First-principles data

clean tungsten (110) surface, ordered monolayer of the carboxylic acid C7H5F9O2 (R-COOH → RCOO* + ½ H2, R = 1H,1H,2H,2H-perfluorohexyl), 2.36 molecules per square nanometre, with 1 in the computational cell
functional: BEEF-vdW on rev-vdW-DF2 geometries
remark: this kind of calculation missed its lab check; such changes were mostly too negative; a carboxylate has bent over, and binds through its carbon too
work-function modification Δϕ due to the coating: 0.35 eV

clean nickel (111) surface, ordered monolayer of the thiol C12H10S (R-SH → RS* + ½ H2, R = biphenyl-4-yl), 3.85 molecules per square nanometre, with 2 in the computational cell
functional: BEEF-vdW on rev-vdW-DF2 geometries
remark: this kind of calculation missed its lab check; such changes were mostly too negative
work-function modification Δϕ due to the coating: -1.29 eV

bare wurtzite ZnO(10-10), ordered monolayer of the thiol C11H22S (R-SH → RS* + H*, R = undec-10-enyl, H* on a surface anion), 3.98 molecules per square nanometre, with 2 in the computational cell
functional: BEEF-vdW on rev-vdW-DF2 geometries
remark: this kind of calculation missed its lab check; such changes were mostly too negative
Φ_coated − Φ_uncoated (step in E_vac at zero band bending): -0.43 eV

clean rutile SnO2 (110) surface, ordered monolayer of the thiol C11H24OS (R-SH → RS* + H*, R = 11-hydroxyundecyl, H* on a surface anion), 3.11 molecules per square nanometre, with 2 in the computational cell
functional: rev-vdW-DF2
remark: this kind of calculation missed its lab check; sensitive to the slab's thickness; such changes were mostly too negative
Φ_coated − Φ_uncoated (step in E_vac at zero band bending): -1.48 eV

bare Rh(111), ordered monolayer of the alcohol C18H38O (R-OH → RO* + ½ H2, R = octadecyl), 4.02 molecules per nm², 1 per cell
functional: r2SCAN+rVV10 on rev-vdW-DF2 geometries
remark: this kind of calculation missed its lab check; such changes were mostly too negative
work-function modification Δϕ due to the coating: -1.97 eV

clean ruthenium (10-10) surface, ordered monolayer of the amine C6H7N (R-NH2 → RNH2*, R = phenyl), 3.49 molecules per square nanometre, with 2 in the computational cell
functional: BEEF-vdW on rev-vdW-DF2 geometries
remark: this kind of calculation missed its lab check; such changes were mostly too negative; a ring has leant over, and binds through its carbons
work-function modification Δϕ due to the coating: -1.89 eV

clean gold (111) surface, ordered monolayer of the carboxylic acid C13H23F3O2 (R-COOH → RCOO* + ½ H2, R = 12,12,12-trifluorododecyl), 3.43 molecules per square nanometre, with 1 in the computational cell
functional: rev-vdW-DF2
remark: this kind of calculation missed its lab check; such changes were mostly too negative; without the herringbone reconstruction
work-function modification Δϕ due to the coating: 0.03 eV

clean hexagonal La2O3(0001) slab, ordered monolayer of the carboxylic acid C9H18O2 (R-COOH → RCOO* + H*, R = octyl, H* on a surface anion), 3.74 molecules per square nanometre, with 2 in the computational cell
functional: optB88-vdW on rev-vdW-DF2 geometries
remark: this kind of calculation missed its lab check; such changes were mostly too negative; includes a rearrangement of the surface
Φ_coated − Φ_uncoated (step in E_vac at zero band bending): -0.95 eV

unmodified GaN (10-10) surface, ordered monolayer of the carboxylic acid C11H5F17O2 (R-COOH → RCOO* + H*, R = 1H,1H,2H,2H-perfluorodecyl, H* on a surface anion), 2.03 molecules per square nanometre, with 1 in the computational cell
functional: r2SCAN+rVV10 on rev-vdW-DF2 geometries
remark: this kind of calculation missed its lab check; such changes were mostly too negative
Φ_coated − Φ_uncoated (step in E_vac at zero band bending): -0.38 eV

clean copper (100) surface, ordered monolayer of the alcohol C8H18O (R-OH → RO* + ½ H2, R = octyl), 3.94 molecules per square nanometre, with 1 in the computational cell
functional: r2SCAN+rVV10 on rev-vdW-DF2 geometries
remark: this kind of calculation missed its lab check; such changes were mostly too negative
work-function modification Δϕ due to the coating: -1.54 eV

clean rutile GeO2 (110) surface, ordered monolayer of the amine C10H6F17N (R-NH2 → RNH2*, R = 1H,1H,2H,2H-perfluorodecyl), 2.8 molecules per square nanometre, with 1 in the computational cell
functional: BEEF-vdW on rev-vdW-DF2 geometries
remark: this kind of calculation missed its lab check; sensitive to the slab's thickness; such changes were mostly too negative
Φ_coated − Φ_uncoated (step in E_vac at zero band bending): -1.37 eV

clean rutile TiO2 (110) surface, ordered monolayer of the alcohol C4H10O (R-OH → RO* + H*, R = butyl, H* on a surface anion), 2.61 molecules per square nanometre, with 1 in the computational cell
functional: rev-vdW-DF2
remark: this kind of calculation missed its lab check; sensitive to the slab's thickness; such changes were mostly too negative
Φ_coated − Φ_uncoated (step in E_vac at zero band bending): -1.43 eV